Computed values

* AuCuNi3Sn2 (Cm): HSE06 computed band gap 0.00 eV
* Ti2Ag (I4/mmm), Na substituting for Ti, 1 in 18: PBEsol substitution energy 2.30 eV
* stannite CdCu2GeSe4 (I-42m), substitutional Ta impurity at the Cd site, 1/4 substitution: SCAN+rVV10 (remark: doubtful: it includes the strain energy of another functional's geometry) substitution energy 1.49 eV
* Cu3Ba2Se2O2 (I4/mmm): MACE-MPA-0 (machine-learned potential) (remark: without LO-TO splitting) top optical phonon 382 cm-1
* Ba3Sr (P-6m2), (11-20) surface, 8.6 Å film: HSE06 (remark: doubtful: it includes the strain energy of another functional's geometry) surface energy 0.31 J/m2
* (100) PtIr8 surface (I4/mmm), film thickness 16.3 Å: HSE12s (remark: doubtful: it includes the strain energy of another functional's geometry) surface energy 3.37 J/m2
* CaO3 (Aea2): PBEsol volume 12.0 Å³/atom
* Zn3Hg2SeS3Te (Pm): r2SCAN volume 24.5 Å³/atom
* BiNa2SbTe4 (P2/m), substitutional Ti impurity at the Sb site, 1/4 substitution: r2SCAN+rVV10 net spin moment of the cell 1 μB, largest spin moment on one atom 0.986 μB
* (10-10) Ag6LaSr2 surface (P6/mmm), film thickness 7.1 Å: SevenNet-0 (machine-learned potential) surface energy 0.55 J/m2
* Au8CuIn2 (Immm), neutral Cu interstitial, 33-atom cell: r2SCAN largest shift of a host atom 0.196 Å
* YNa2KCl6 (R3), neutral Na monovacancy (site 1 of 2), relative to the pure elements, supercell of 30 atoms: AM05 (remark: doubtful: it includes the strain energy of another functional's geometry) defect formation energy 5.01 eV